DFT results

| compound | case | method | remark | Si 2p core-level binding-energy shift ΔEB from the average peak position inside the pristine silicon [eV] |
|---|---|---|---|---|
| SiO2 on Si(001) (model 2) | Si atom (bonded to 2 O at 1.61 to 1.62 Å and 2 Si at 2.42 to 2.45 Å; 0.6 Å from the defect's centre; 1.3 Å into the Si from the interface) at a regular Si-Si bond with added Cl (charge -1; 1.1 Å into the Si from the interface) in a stack | r2SCAN ΔSCF on HSE06 geometries | atoms' shifts narrowly missed their lab check; one small model of the interface; the passivant doesn't stay bonded at the defect; the frozen core made Si's shifts 12% too large in test molecules | 1.34 |